Y6GaBCPb (P4mm); LDA (remark: doubtful: the cell and its end members may not have kept one structure); energy of mixing from Y6GaB2Pb and Y6GaC2Pb in the P4/mmm structure: -2.857 meV/atom